GGA-PBEsol gives tetragonal Hf2Ti4Os5Hg (P4/mmm) a cell volume per atom of 15.8 Å³ per atom. r2SCAN+rVV10 predicts that cubic Ba2BiCdO6 (Fm-3m) has a bulk modulus B of 118 GPa. r²SCAN gives monoclinic TiNb3S8 (P2/m) a width of the photon-energy range with indefinite permittivity of 0.15 eV, a C* value in CIELAB colour space of 21, a CIELAB lightness of 70, a CIELAB red–green component of 1, a CIELAB b* of 21 and a smallest eigenvalue of the plasma frequency tensor of 1.50 eV. HSE06 gives cubic LaAc3Al4O12 (Im-3m) a calculated bandgap energy of 5.41 eV. r²SCAN predicts that orthorhombic MnScGaS4 (Pnma) (gap: HSE06, wavelength: 589, thickness: 500) has a calculated Kane energy at the minimum direct band gap of 0.01 eV. r²SCAN gives orthorhombic LaSiN2H (Pca21) (temperature: 300) a c-axis lattice thermal conductivity at room temperature from the Boltzmann transport equation with r2SCAN of 19.72 W/mK. HSE06 gives half-Heusler LuPtSb (F-43m) a calculated Eg (direct) of 0.34 eV. r2SCAN+U predicts that rhombohedral Ag4Co3IrO8 (R-3m) has a ΔEf of -0.84 eV per atom. Measurements on RhTe2 (pyrite type, Pa-3) find a superconducting temperature of 1.51 K (low-temperature modification). Eliashberg theory (on r2SCAN's linear response, with PBEsol's spin-orbit correction) gives CdI2-type rhodium ditelluride (spin-orbit: if heavy) an isotropic Migdal–Eliashberg critical temperature of 2.9 K, a superconducting transition temperature from anisotropic Eliashberg theory in r2SCAN, including any correction for spin-orbit coupling of 3.0 K, an electron-phonon coupling constant λ of 0.74, an Allen-Dynes logarithmic average frequency ωln (r2SCAN, any SOC correction included) of 8.9 meV, a γ (r2SCAN, with SOC correction if any) of 7.04 mJ/(mol K²) and a clean-limit λL (r2SCAN, SOC-corrected where applicable) of 56 nm. r²SCAN gives orthorhombic CdAl2S4 (cadmium thioaluminate) (Imma) a net spin moment of 0.00 Bohr magnetons per atom. the Boltzmann equation for a metal (on r2SCAN's electron-phonon coupling, with PBEsol's spin-orbit correction) predicts that tetragonal LiAg6Au (P4/mmm) (spin-orbit: if heavy) has a r2SCAN electron-phonon resistivity at room temperature, SOC-corrected where applicable of 3.51 μΩ·cm, a minimum over directions of the phonon-limited resistivity ρ at room temperature (r2SCAN, with SOC correction if any) of 2.91 μΩ·cm, a r2SCAN electrical resistivity anisotropy ratio (max/min, including any SOC correction) of 1.34, an electron MFP at room temperature (r²SCAN, incl. SOC correction if any) of 30.2 nm and a Drude scattering time τ at room temperature of 23.9 fs. r2SCAN's bands fitted to HSE06's (with spin-orbit coupling) gives tetragonal Ag2ZnGeS4 (P-42m) (temperature: 900, bands: hse06, carriers: holes, doping: 19) an E_CBM − E_VBM of the bands used (HSE06+SOC) of 1.58 eV. r2SCAN+rVV10 predicts that CdBeS2 (I-42d) has a ΔEf of -0.98 eV per atom. HSE06 with spin-orbit coupling predicts that orthorhombic Rb2CuTaTe4 (Fddd) has a HSE06+SOC band gap of 1.99 eV and a signed inversion gap at the HSE06 level (positive if normal, negative if inverted) of 2.10 eV. r²SCAN predicts that orthorhombic Ba3SnO (Imma) has a bulk modulus B of 40 GPa. r2SCAN+U predicts that monoclinic MnPdO4 (P2/m) has a largest atomic magnetic moment of 2.57 Bohr magnetons, a spontaneous magnetization of 0.00 T and a FM stabilisation energy against the most favourable competing order of -5 meV per magnetic atom. r2SCAN+rVV10 predicts that Cs4SiTe4 (P-43n) has a ΔEf of -1.05 eV per atom. r²SCAN predicts that hexagonal Tc2Ru3C (P-6m2) has a mass density of 11.38 g/cc, a formation energy with respect to competing phases of 59 meV atom⁻¹, a cohesive energy per atom of 6.51 eV per atom and a density of states at the Fermi level of 0.59 per eV per atom. HSE06 gives tetragonal Mg2HgTe3 (I-4m2) a calculated Eg (direct) of 1.87 eV and a calculated SOC-corrected band gap of 1.59 eV. r²SCAN predicts that MoPt2 (Immm) has a net spin moment of 0.00 Bohr magnetons per atom. r2SCAN+rVV10 gives rhombohedral (OF3)(PF6) (R3) a mass density of 2.62 g/cc, a formation energy with respect to competing phases of 109 meV atom⁻¹ and a cohesive energy per atom of 2.79 eV per atom. GGA-PBEsol predicts that orthorhombic KCaAg8Au2 (Pmmm) has a mass density of 9.01 g/cc and a density of states at the Fermi level of 0.29 per eV per atom. r²SCAN gives trigonal MgAl2Si4C6 (P-3m1) a ΔEf of -0.16 eV per atom. TASK gives orthorhombic AgGa2SbS2 (Cmc21) a calculated direct–fundamental bandgap difference (TASK) of 0.00 eV. r²SCAN gives cubic Hf3GeO8 (P-43m) (remark: without LO-TO splitting) a top zone-centre optical mode of 761 1/cm. r²SCAN gives NiAs-type iron mononitride(10-10) (P63/mmc) a vacuum work function of 5.33 eV. r2SCAN+rVV10 predicts that orthorhombic Rb3As9P2 (Pbcn) has a G of 4.3 GPa and a tensile modulus of 11.6 GPa. r²SCAN predicts that monoclinic LiCaCuSiS4 (Pc) has a hydrostatic piezoelectric strain constant of 5.6 pC/N, a largest shear component of the piezoelectric tensor dij of 53.5 pC/N, a maximum thickness-shear mode (TSM) coupling k² of 17.7 % and a piezoelectric sensing figure of merit of a clamped film of 11.0 GV/m. r²SCAN gives Hf5TiN5 (C2/m) a ΔEf of -1.72 eV per atom. r2SCAN+rVV10 predicts that hexagonal Mg3Se2S (P63/mmc) has a mass density of 3.75 g/cc, a formation energy with respect to competing phases of 26 meV atom⁻¹ and a cohesive energy per atom of 3.84 eV per atom. r2SCAN+U predicts that monoclinic TiNbO4 (C2/c) (remark: the magnetic order is undecided) has a FM stabilisation energy against the most favourable competing order of 0.0 meV per magnetic atom. r²SCAN predicts that orthorhombic Ta2NbB2(151) (Cmmm) has a specific surface energy of 3.24 J/m2.